First-principles data

carbon-doped oxide (SiCOH) with one CH3 for every three Si (amorphous Si30C10O55H30 model), reaction Si-O + HCl → Si-Cl + H-O of one molecule with one Si-O bond, for one 1.62 Å Si–O bond chosen for its low-energy transition state, attacked Si coordinated by 4 O, leaving O by 2 Si, Si–O–Si angle 122° by transition-state theory on r2SCAN+rVV10 (remark: not checked against measurements; the glass is a bond-switching model; no tunnelling or back reaction) -> log₁₀(k0/s⁻¹) at 900 °C, with the zero-point term absorbed into the prefactor k0 11.5
amorphous SiCN:H with a hydrogen content of 39 at.% (simulation cell Si36N22C28H54), reaction Si-N + H2O → Si-OH + H-N of one molecule with one Si-N bond, representative scissile bond of 1.72 Å, attacked Si center 4-fold coordinated by N, departing N 3-fold by Si, angled 120° and 127° from that bond by transition-state theory on r2SCAN+rVV10 (remark: not checked against measurements; the glass is a bond-switching model; other bonds change too; the attacked bond doesn't fully break; no tunnelling or back reaction) -> log₁₀(k0/s⁻¹) at 25 °C, with the zero-point term absorbed into the prefactor k0 11.9, log10 of the first-order rate constant in s⁻¹ at 400 °C for a molecule adjacent to the bond -2.6, log10 of the reaction rate per bond in s⁻¹ at 400 °C, in equilibrium with the gas at 1 bar -6.2, log₁₀(k0/s⁻¹) at 400 °C, with the zero-point term absorbed into the prefactor k0 11.0, log10 of the first-order rate constant in s⁻¹ at 900 °C for a molecule adjacent to the bond 2.8, log10 of the reaction rate per bond in s⁻¹ at 900 °C, in equilibrium with the gas at 1 bar -1.6
amorphous SiO2, reaction Si-O + H2 → Si-H + H-O of one molecule with one Si-O bond, at one 1.64 Å bond picked for a low product, with the attacked Si bonded to 4 O, and the leaving O to 2 Si at an angle of 157° to the bond by transition-state theory on r2SCAN+rVV10 (remark: not checked against measurements; a learned potential made the glass; no tunnelling or back reaction) -> log₁₀(k0/s⁻¹) at 25 °C, with the zero-point term absorbed into the prefactor k0 11.9, log10 of the first-order rate constant in s⁻¹ at 400 °C for a molecule adjacent to the bond -4.7, log10 of the reaction rate per bond in s⁻¹ at 400 °C, in equilibrium with the gas at 1 bar -11.5, log₁₀(k0/s⁻¹) at 400 °C, with the zero-point term absorbed into the prefactor k0 11.9, log10 of the first-order rate constant in s⁻¹ at 900 °C for a molecule adjacent to the bond 2.2, log10 of the reaction rate per bond in s⁻¹ at 900 °C, in equilibrium with the gas at 1 bar -3.9
porous organosilicate glass (SiCOH) with two methyl groups to three Si (modelled as Si27C18O45H54), reaction Si-CH3 + H2 → Si-H + CH4 of one molecule with one Si-CH3 bond, at one 1.84 Å bond picked as typical, with the attacked Si bonded to 3 O and 1 C, and the leaving C to 3 H and 1 Si at angles of 111°, 111° and 111° to the bond by transition-state theory on r2SCAN+rVV10 (remark: not checked against measurements; the glass is a bond-switching model; other bonds change too; no tunnelling or back reaction) -> log₁₀(k0/s⁻¹) at 25 °C, with the zero-point term absorbed into the prefactor k0 9.9, log10 of the first-order rate constant in s⁻¹ at 400 °C for a molecule adjacent to the bond -13.2, log10 of the reaction rate per bond in s⁻¹ at 400 °C, in equilibrium with the gas at 1 bar -16.6, log₁₀(k0/s⁻¹) at 400 °C, with the zero-point term absorbed into the prefactor k0 9.9, log10 of the first-order rate constant in s⁻¹ at 900 °C for a molecule adjacent to the bond -3.5, log10 of the reaction rate per bond in s⁻¹ at 900 °C, in equilibrium with the gas at 1 bar -6.8